amorphous 72.6SiO₂·27.4Al₂O₃ by a learned potential → ρ_mass 2.408 g/cm^3, total atom concentration 71.911 atoms/nm³, average coordination number of the cations 4.094
amorphous Ge₂₂As₁₁Sb₅Te₆₂ by r2SCAN with HSE06's shift (remark: a learned potential made the glass) → refractive index at 1550 nm 4.326
amorphous Al74Y15Ti11 oxide by r2SCAN+rVV10 (remark: a learned potential made the glass) → constant-volume specific heat (harmonic approximation, 500 K) 0.851 J/g·K, constant-volume specific heat (harmonic approximation, 600 K) 0.892 J/g·K
amorphous La₄₀O₆₀, substitutional Co impurity at the La site, mean over sites, Fermi level at the valence band's top, against fcc Co and double hcp La by r²SCAN (remark: the same calculation in HSE06 failed its lab check; a learned potential made the glass) → ΔHf of the defect, charge state +1 5.42 eV, ΔHf of the defect, charge state 0 5.91 eV, ΔHf of the defect, charge state -1 7.41 eV, ΔHf of the defect, charge state -2 10.11 eV